crystal; symmetry; theory; mean electron mass [electron masses]
AgC2N2H4S; #2; r2SCAN+rVV10; 1.10